Simulation summary

Calculations on gaseous Mo(EtCp)⁻ (septet, anion of: (ethylcyclopentadienyl)molybdenum) with r2SCAN-D4//ωB97X-D3(BJ) yield an electronic energy of the triplet relative to the septet of 0.78 eV.